DFT results

- GeSb2Se4 (I-4m2, #119), at 1.5 GPa: DFT-PBEsol cell volume per atom 25 Å^3/atom
- monoclinic AlNbO4 (C2/m, #12): DFT-PBE (remark: doubtful) average electron effective mass 1.40 m₀
- Ge2PBr, sheet, +2.4% uniaxial strain along a shortest lattice vector: DFT-PBE theoretical minimum direct band gap 1.101 eV
- ordered Sc0.5Ga0.5N (R-3m, #166), +0.5% biaxial strain in the (0001) plane: DFT-HSE06 theoretical minimum direct band gap 4.231 eV
- Sr2TaSnO6 (P4/mmm, #123), at 2.5 GPa: DFT-PBE (remark: doubtful: the k-mesh, or the interpolation on it, may be too coarse) relative volume variation -2.978 %
- W2MoS4Se2, atomically thin sheet, +4% biaxial strain in its plane: MS2 theoretical minimum direct band gap 1.373 eV
- GaAlO3 (R32): DFT-PBEsol hole conductivity effective mass (directional harmonic mean) 1.769 m₀
- Mg2GeZnO4 (P4mm): SevenNet-l3i5 (machine-learned potential) bulk modulus B0 40 GPa